crystal & space group & case & functional & remark & result \\
\hline
1,3-dimethylimidazol-2-ylidene adsorbed on bare W(110) & - & molecular adsorption, coverage 0.88 nm⁻² & rev-vdW-DF2 & the same calculation in r2SCAN+rVV10 missed its lab check & E$_{ad}$ (negative values indicate attraction to the surface) -3.67 eV \\
a-InGaZnO (In:Ga:Zn = 4:2:3) & - & Zn atom (bonded to 4 O at 1.91 to 2.08 Å), defect-free quenched configuration #4 & LAK on r²SCAN geometries & such values missed their lab check; a learned potential made the glass & ⁶⁷Zn NMR quadrupolar coupling parameter C_Q -20.1 MHz \\
clean (110) facet of Ta & - & butanethiol adsorbed, 1.23 nm² periodic slab model & transition-state theory on rev-vdW-DF2//r²SCAN+rVV10 & this method missed its lab check on desorption & Arrhenius activation energy for molecular desorption (250 °C) 1.69 eV; log10[k$_{des}$,mol (s⁻¹)] at 150 °C -2.2; log10[k$_{des}$,mol (s⁻¹)] at 250 °C 1.7; log10[k$_{des}$,mol (s⁻¹)] at 350 °C 4.3; log10[k$_{des}$,mol (s⁻¹)] at 450 °C 6.2 \\
pair of neutral Ca and Au atoms in vacuum & - & lowest potential curve found, separated-atom asymptote set to zero & scalar-relativistic LDA & not checked against measurements & energy relative to the separated atoms at R = 0.3 Å 8985.3 eV; energy relative to the separated atoms at R = 0.35 Å 6031.8 eV; energy relative to the separated atoms at R = 0.4 Å 4155.9 eV; energy relative to the separated atoms at R = 0.45 Å 2932.9 eV; energy relative to the separated atoms at R = 0.5 Å 2125.1 eV; energy relative to the separated atoms at R = 0.6 Å 1190.8 eV \\
beta-Ga2O3 & C2/m & As on O's site, on the O site with 3 Ga neighbours at a mean 1.87 Å, net spin 0 μB at charge +1 and 1 μB at charge 0, in a metastable form at charge 0 & r2SCAN & one charge is never the lowest (negative U) & mass-weighted structural difference ΔQ = (Σ m$_i$ ΔR_i²)^½ between charge states +1 and 0 3.25 amu^½ Å; maximum displacement of any atom between the q = +1 and q = 0 geometries 0.47 Å \\
scandium trialuminide & Pm-3m & Ge diffusing by the vacancy mechanism, replacing aluminum, with an aluminum-site vacancy as its partner & PBEsol on r²SCAN geometries & the same calculation in r2SCAN missed its lab check & E$_a$ for diffusion at constant c$_v$ 0.90 eV \\
clean Ge(001) 2×1 & - & reaction Ge2H6(g) → GeH3* + GeH3* (dissociative adsorption; the two halves go to facing atoms of two dimer rows) at whichever two nearby dimer atoms give the lowest path (bare Ge and bare Ge), 2.56 nm² simulation cell & r²SCAN+rVV10 & - & Ge-Ge distance at the transition state (a bond that the reaction forms, shorter of two) 2.67 Å; Ge-Ge distance at the transition state (a bond that the reaction forms, longer of two) 3.01 Å; TS bond length of the Ge–Ge bond that is cleaved 2.74 Å; lower bound on the TS imaginary frequency 99 cm^-1 \\
CHC adsorbed on Ni/Si-terminated NiSi(111) & - & - & rev-vdW-DF2 & - & net adsorbate charge (Bader partitioning of the electron density) -2.06 e; ΔΦ (after minus before adsorption) at one adsorbate per 1.16 nm² -0.09 eV; maximum harmonic vibrational wavenumber of the adsorbate 3016 cm^-1 \\
amorphous MoO$_3$, OH coverage 4.1 nm⁻² (native MoOx model) & - & ethanol adsorbed, 1.46 nm² periodic slab model & r²SCAN+rVV10 & one patch of a glass that a learned potential made & Δμ per cell on adsorption (positive for positive end outward) 0.43 e Å; zero-point energy correction to the adsorption energy 0.07 eV; harmonic adsorption entropy at 250 °C and 1 bar -168 J/(mol K) \\
a-InGaZnO (In:Ga:Zn = 1:3:2) & - & Zn atom (bonded to 4 O at 1.92 to 2.08 Å), defect-free quenched configuration #1 & LAK on r²SCAN geometries & such values missed their lab check; a learned potential made the glass & ⁶⁷Zn NMR quadrupolar coupling parameter C_Q 23.8 MHz \\
yttrium-doped HfO$_2$ in the polar Pca2_1 phase, Y on 6.25% of cation sites with compensating V_O on 1.56% of O sites & - & single-domain (001) epitaxial film at -3% in-plane biaxial strain, single Hf$_{30}$Y$_2$O$_{63}$ SQS, 1 ∥ long axis, 3 ∥ polarization defined relative to the fluorite phase & PBEsol & not checked against measurements & elastic tensor component C$_{44}$ 89 GPa; elastic tensor component C$_{55}$ 94 GPa; elastic tensor component C$_{66}$ 140 GPa \\
a-InGaZnO (In:Ga:Zn = 1:2:1) & - & O atom (bonded to 2 In, 1 Ga and 1 Zn; 3.16 Å from the defect) at interstitial H (charge -1; as H on metal; nearest metals Zn at 1.7 Å, Ga at 1.9 Å, Ga at 2.5 Å, Ga at 2.8 Å and Zn at 3.1 Å) & r2SCAN & not checked against measurements; a learned potential made the glass; usually not the lowest form at this charge; includes a lasting rearrangement of the glass; without the cell's charged background, about 0.2 eV higher per unit of positive charge; with the core hole its sign may differ & ΔE$_B$(O 1s, initial state) with respect to the pristine-film O average 0.27 eV; initial-state ΔBE(O 1s) vs. the same atom without the defect -0.03 eV \\
a-C:H network whose H atomic fraction is 36% (represented by C$_{96}$H$_{54}$) & - & one H2O molecule & transition-state theory on rev-vdW-DF2 on r²SCAN+rVV10 geometries & not checked against measurements; the glass is a bond-switching model; for the intact gas, which may also react with the glass; uncertain by an order of magnitude or more; a real film may be far more permeable & log10 P (P in mol m⁻¹ s⁻¹ Pa⁻¹, dilute gas, 200 °C, median of 5 cells) -27.1; log10 P (P in mol m⁻¹ s⁻¹ Pa⁻¹, dilute gas, 400 °C, median of 5 cells) -23.5 \\
InGaZnO4 (R3m) with Zr on 6.25% of the Zn sites (7.7×10²⁰ cm⁻³) & - & crystal with Ga and Zn in separate layers, periodic array of neutral dopants, at the undoped r2SCAN lattice, no spin-orbit coupling & LAK on r²SCAN geometries & not checked against measurements & Fermi energy measured from the bottom of the conduction band in the dopant-free host with as many added electrons and a uniform neutralizing background 1.390 eV \\
Zn-Si co-doped wurtzite AlN with 12.5% Zn and 12.5% Si on the cation sites & - & zero stress, single Al$_{36}$Zn$_6$Si$_6$N$_{48}$ SQS, homogeneous polarization switching via the nonpolar h-BN-like phase & r²SCAN+rVV10 & this method missed its lab check; real films switch at far lower fields & intrinsic coercive field for forward switching, from the steepest slope of the energy path 37.0 MV/cm; E$_c$,int from the path's maximum slope, backward direction 36.8 MV/cm \\
interstitial B in a stack of amorphous HfO2 between TiN(001) electrodes with 5.2 more O per nm² & - & 2.4 Å from the electrode's outer plane at interface 1, 8.6×10¹³ per cm² & LAK & one site in one model & Bader charge transfer from defect to electrode, in electrons gained by the electrode 1.21; Bader charge on B 2.45 e \\